Calculated properties

host Si-O bond close to the interface of an amorphous Al2O3 film on amorphous SiO2, 0.4 Å into the amorphous Al2O3 from interface 1, total charge 0, reaction: among the atoms of Si-O + a free H atom, a step that breaks Al-O, Al-O and Al-O and forms Al-O and O-H by r²SCAN+rVV10 (remark: one path at one site in one model; a more direct path may be much lower; not checked against measurements) => transition-state energy relative to the neutral site plus a free H atom 1.41 eV
ordered AlSb0.125As0.875 in F-43m, Re substitutional on Al (Re_Al), site 16e of an ordered alloy, neighbours 3×As and 1×Sb, ⟨d⟩ = 2.49 Å by r2SCAN meta-GGA => nearest-neighbor Re-As distance (charge state +2) 2.42 Å, off-center distance of the Re dopant, charge state +2 0.07 Å, nearest-neighbor Re-As distance (charge state 0) 2.42 Å, off-center distance of the Re dopant, charge state 0 0.02 Å
the reaction MoO2(acac)2* + O* → MoO2(CH3C(O)CC(CH3)O)(acac)* + OH* on Mo(110) precovered with 9.1 O per nm², 1.75 nm² cell, acac: acetylacetonate by harmonic transition-state theory on RPBE//rev-vdW-DF2 (remark: may be too fast, as any rise to the separated fragments isn't counted) => lg(k_f/s⁻¹) at 200 °C, site-normalised, unit coverages -4.7, lg(k_f/s⁻¹) at 300 °C, site-normalised, unit coverages -1.6, lg(k_f/s⁻¹) at 400 °C, site-normalised, unit coverages 0.6
aminated monoclinic HfO2(001), with 3.8 bridging NH2 and 3.8 bridging OH per nm², band of the O-H stretch of hydrogen-bonded OH bonded to two Hf (3 modes per cell) at the reacting site before the step N-H* + HfCl4 → N-HfCl3* + HCl, 1.1 nm² cell by r²SCAN+rVV10 (remark: not checked against measurements) => absolute IR intensity A per cell (E-field perpendicular to the surface) 4.7 km/mol
amorphous In-Ga-Zn oxide (In:Ga:Zn = 1:2:1), O atom (neighbours Ga at 1.81 Å (which has 4 O), Ga at 1.86 Å (4 O)), defect-free, quenched sample 8, 1 eV broadening, energy scale calibrated to ZnO's measured peak by r²SCAN with a full core hole (remark: not checked against measurements; a learned potential made the glass) => X-ray absorption cross-section σ at O K-edge peak 1 of 4 0.91 Mb, peak absorption cross section at the oxygen K edge (2nd peak out of 4) 0.82 Mb, photoabsorption cross-section σ at the 3rd of 4 O K-edge peaks 0.81 Mb, σ_abs at the 4th of 4 O K-edge maxima 0.41 Mb
oxygen loss from adsorbed O3 (O3* → O2* + O*) on the Rh(211) slab carrying 1.7 preadsorbed C5H4Me groups per nm², 1.78 nm² of surface per periodic cell by RPBE//rev-vdW-DF2 (remark: an adsorbed state may be short-lived; it may split as it lands; the layer has a lower arrangement that the search missed; no saddle was found on the path) => top of the proposed energy profile, referenced to the adsorbed reactant 0.28 eV
a-InGaZnO (In:Ga:Zn = 3:2:1), O atom (bonded to 2 In and 2 Ga; 2.38 Å from the defect) at interstitial H (charge -1; as a hydroxyl; nearest metals In at 2.6 Å, In at 2.6 Å, Ga at 2.7 Å, In at 2.7 Å and Ga at 3.0 Å) by LAK on r²SCAN geometries (remark: such values missed their lab check; a learned potential made the glass; it may ionize in a larger cell; metals trap two of the electrons, and in HSE06 such forms are almost never as stable as charge +1) => nuclear quadrupole coupling constant C_Q of ¹⁷O 2.50 MHz
clean NiSi(010) surface (indexed in Pnma with b as the shortest axis), N atom (bonded to 2 C and Hf) of intact adsorbed Hf(NEtMe)4, at a coverage of 0.44/nm² by RPBE ΔSCF on r²SCAN+rVV10 geometries (remark: its lab check passed, but had no case like this; the thin slab distorts; the surface is metastable, as it has a lower form; a charge-transfer final state, so the main line may lie higher) => N 1s BE (vs. E_F, one-point calibration to experiment) 398.60 eV
reaction Ti(N(CH3)2)3(Cp)* → Ti(CH3NCH2)(N(CH3)2)2(Cp)* + H* on N/Ti-terminated TiN(100) by optB88-vdW//rev-vdW-DF2 (remark: this method puts whole depositions too far uphill) => reaction energy relative to isolated adsorbed species, without coadsorbate interactions -0.16 eV
an extra V atom in amorphous W36Si14N50, relaxed from the largest voids, mean over sites by r2SCAN meta-GGA (remark: a learned potential made the glass) => Bader charge of V at its equilibrium site 1.46 e, volume of the Bader basin of V at its resting site 10.5 Å³, local moment on the V atom at its resting site 1.40 μB, first-neighbour distance of the V atom at its local energy minimum 1.97 Å
zinc-blende GaP in F-43m, Se migration by the vacancy mechanism, path: the lowest for long-range travel, on P's site, paired with a vacancy of P, charge -2 by r2SCAN meta-GGA (remark: a rival form or path lies close; not checked against measurements) => lowest principal value of the migration dipole tensor, P_saddle − ⟨P_ground⟩ with the ground state averaged over its orientations (positive when it dilates the lattice) -21.7 eV, intermediate principal value of the saddle-point elastic dipole tensor relative to the orientation-averaged ground state (positive = expansive) 8.3 eV, ΔP_max, largest principal elastic dipole of the transition state after subtracting the orientation-averaged ground-state dipole (positive for dilatation of the crystal) 9.1 eV
surface-hydroxylated anatase TiO2(001) (4.7 OH_t/nm²), N atom (bonded to 2 N, and to Ti of the surface) of intact adsorbed benzotriazole, at a coverage of 0.78/nm² by HSE06 ΔSCF on r²SCAN+rVV10 geometries (remark: not checked against measurements; the real surface's full reconstruction is left out) => core-level N 1s binding-energy shift (relative to N bonded to 2 N in gaseous benzotriazole) 0.28 eV